First-principles data

Calculations on YFeSc2O6 (P-1, triclinic) with r²SCAN+U yield a cell volume per atom of 12.2 A^3/atom.
Calculations on Pt3Zn5Sn2 (P63/mmc) with r2SCAN yield a cell volume per atom of 17.0 A^3/atom.
With r2SCAN, we obtain for MgPdC (P4_2/mmc, tetragonal) a cell volume per atom of 14.2 A^3/atom.
With r²SCAN+rVV10, we obtain for ScWAs3 (P-1, triclinic) a cell volume per atom of 18.5 A^3/atom.
With r²SCAN+rVV10, we obtain for ZrAg5As2 (P2_1/m, monoclinic) (without spin polarization) a cell volume per atom of 18.1 A^3/atom.
With r²SCAN+rVV10, we obtain for Ca2C3 (C2/m, monoclinic) a cell volume per atom of 14.4 A^3/atom.
Calculations on Cs4Ag2VPS8 (P-1) with HSE06 yield a cell volume per atom of 33.0 A^3/atom.
With HSEsol, we obtain for K2Na7Sb3 (P-3m1, trigonal) a cell volume per atom of 27.3 A^3/atom.
With r2SCAN, we obtain for Zr3NbOs3Si2 (P-62m, hexagonal) a cell volume per atom of 16.9 A^3/atom.
Calculations on HfTaN3 (Ibca, orthorhombic) with r2SCAN yield a cell volume per atom of 12.1 A^3/atom.
Calculations on Ti3RuGa2Ge3 (P-421m) with r2SCAN yield a cell volume per atom of 16.9 A^3/atom.
Calculations on Fe4CoNiPd2Al8 (I4/mmm, tetragonal) with r²SCAN+rVV10 yield a cell volume per atom of 12.5 A^3/atom.